We ran r2SCAN on HSE06 geometries on Si on the N site in beta-Si3N4 (charge +2, spin 1/2, on the N site with 3 Si at a mean 1.73 Å, about C1 symmetry, nucleus: N with 3 Si at 1.70 to 1.76 Å, 2.76 Å from the atom with the most spin) (remark: in a test radical the isotropic part was over 25% off the all-electron value) and found that its isotropic ¹⁴N hfcc is 18.9 MHz and its axial part b of the ¹⁴N hyperfine interaction (A∥ = a_iso + 2b) is 6.25 MHz.
When a pair made of N on the O site and H in an interstitial position in sinoite (Si2N2O) (charge -1, spin 1/2, about Cs symmetry, nucleus: N with 3 Si at 1.70 to 1.77 Å, 1.77 Å from the atom with the most spin, mean of 2 alike) is calculated with PBEsol on HSE06 geometries (remark: this charge is never the stable one), the isotropic ¹⁴N hfcc is 23.0 MHz, the axial part b of the ¹⁴N hyperfine interaction (A∥ = a_iso + 2b) is 1.05 MHz, the C_Q(¹⁴N) is -2.13 MHz and the ∫(ρ↑ − ρ↓) dV over the atom's Voronoi cell is 0.048 electrons.
We ran r2SCAN on HSE06 geometries on interstitial Ni in wurtzite GaN in P63mc (charge +1, spin 1/2, about Cs symmetry, nucleus: N with 4 Ga at 1.94 to 2.07 Å and 1 Ni at 1.98 Å, 1.98 Å from the atom with the most spin, mean of 2 alike) (remark: in a test radical the isotropic part was over 25% off the all-electron value) and found that its isotropic ¹⁴N hfcc is 8.24 MHz and its axial part b of the ¹⁴N hyperfine interaction (A∥ = a_iso + 2b) is 2.75 MHz.
When a pair made of a substitutional B impurity at the Al site and an Al monovacancy in AlN (charge 0, spin 3/2, about C1 symmetry, nucleus: N with 3 Al at 1.86 to 1.88 Å, 3.51 Å from the atom with the most spin) is calculated with PBEsol on HSE06 geometries, the isotropic ¹⁴N hfcc is 7.43 MHz, the axial part b of the ¹⁴N hyperfine interaction (A∥ = a_iso + 2b) is 9.32 MHz, the C_Q(¹⁴N) is 3.98 MHz and the ∫(ρ↑ − ρ↓) dV over the atom's Voronoi cell is 0.626 electrons.
We ran DD-PBE0 on HSE06 geometries on a substitutional C impurity at the B site in cubic BN (charge 0, spin 1/2, about C3v symmetry, nucleus: N with 3 B at 1.49 Å, 2.04 Å from the atom with the most spin) (remark: this charge is never the stable one) and found that its isotropic ¹⁴N hfcc is 77.9 MHz, its axial part b of the ¹⁴N hyperfine interaction (A∥ = a_iso + 2b) is 10.8 MHz, its C_Q(¹⁴N) is -1.44 MHz and its ∫(ρ↑ − ρ↓) dV over the atom's Voronoi cell is 0.193 electrons.